1. 4H-SiC (No. 186), substitutional niobium on the silicon site, 4H polytype, charge 0, spin 1/2, on the quasi-cubic site of Si, about C1 symmetry, nucleus: Si with 4 C at 1.86 to 1.89 Å, 3.21 Å from the atom with the most spin: HSE06 (remark: not fully relaxed; the isotropic part lacks core polarization) smallest-magnitude principal value of the ²⁹Si hyperfine tensor -50.1 MHz, ²⁹Si principal hyperfine coupling constant (intermediate in magnitude) -50.4 MHz, silicon-29 hyperfine interaction along the principal axis of strongest coupling -57.4 MHz